With r2SCAN+D3(BJ), we obtain for TiWSSe$_{3}$ (#12) a mean Ti-site bond distance (CN = 6) of 2.534 Å.